Computed values

Calculations on a C atom (in CH3Zn; bonded to 3 H and Zn) of reacted ZnMe2 (split into CH3Zn (on Mo) and CH3 (on Mo)) on Mo(110) (clean surface) (adsorbed at an areal density of 0.89/nm²) with PBEsol ΔSCF on r²SCAN+rVV10 geometries (remark: its lab check passed, but had no case like this; other products may be lower; a charge-transfer final state, so the main line may lie higher) yield a core-level C 1s binding energy (from the Fermi level, calibrated to one measured line) of 283.02 eV.